First-principles data

Ni4N (space group Pm-3m), +1.2% biaxial strain in the (001) plane / MS-B86bl / volume: 10 Å³/atom